DFT results

[PBE0-D4//rev-vdW-DF2] sublimation Ga2(CH2SiMe3)4(OSiMe3)2(s) → Ga2(CH2SiMe3)4(OSiMe3)2(g) (CH2SiMe3 has SMILES C[Si](C)(C)[CH2-]), molecular crystal, space group P-1, 2 formula units per primitive cell, hypothetical packing copied from the In analogue (remark: the same calculation in rev-vdW-DF2 missed its lab check on differences between like compounds): electronic sublimation energy (no vibrational corrections) = 141.1 kJ mol⁻¹, enthalpy of sublimation at 298 K, estimated as the static sublimation energy minus 2RT = 136.2 kJ mol⁻¹, dispersion component (D4) of the static energy of sublimation = 167.3 kJ mol⁻¹
[r2SCAN-D4//rev-vdW-DF2] sublimation 1/2 Hf2(C7H17N2O)2(OiPr)6(s) → HfC16H38N2O4(g) (C7H17N2O has SMILES CN(C)CC([O-])CN(C)C), molecular crystal, space group C2/c, 4 formula units per primitive cell, hypothetical packing copied from the Zr analogue, an ordered model of a disordered crystal (remark: the same calculation in rev-vdW-DF2 missed its lab check on differences between like compounds): electronic sublimation energy (no vibrational corrections) = 165.7 kJ mol⁻¹, enthalpy of sublimation at 298 K, estimated as the static sublimation energy minus 2RT = 160.7 kJ mol⁻¹